| crystal | symmetry | system | theory | average lattice thermal conductivity at room temperature from the Boltzmann transport equation with a machine-learned potential [W m-1 K-1] | largest principal value of the lattice thermal conductivity tensor at room temperature (machine learning interatomic potential, phonon BTE) [W m-1 K-1] | lattice contribution to the thermal conductivity at room temperature, minimized over direction (Boltzmann equation, ML interatomic potential) [W m-1 K-1] | ratio of maximum to minimum directional lattice thermal conductivity at room temperature from the Boltzmann transport equation with a machine learning interatomic potential | κ_L,avg (300 K, isotopically pure, BTE, MLIP) [W m-1 K-1] | avg. phonon linewidth/frequency (300 K, BTE, ML potential) [%] |
|---|---|---|---|---|---|---|---|---|---|
| Be9S10 | C2 | temperature: 300 | Boltzmann equation in PET-MAD, on a structure that the potential relaxed and DFT didn't | 58.64 | 69.99 | 38.38 | 1.82 | 61.78 | 0.37 |